First-principles data

## α-cristobalite SiO2(101) with 4.9 single silanols per nm², loss peak (mostly the O-H stretch of weakly hydrogen-bonded OH bonded to Si; the lower in wavenumber of 2 such) in the infrared difference spectrum (after less before, reacting groups only, field normal to the surface, 20 cm-1 line width) of the step La-O-H* + HfCl4 → La-O-HfCl3* + HCl (earlier: LaCp3 binds at O-H and loses Cp as CpH, then H2O replaces the grafted group's Cp with OH, releasing CpH (twice)), 1.6 nm² cell
r2SCAN+rVV10 results
remark: such values missed their lab check in r2SCAN+rVV10; other bonds also changed, which the equation doesn't show; the product may have lower forms
harmonic vibrational frequency: 3753 cm⁻¹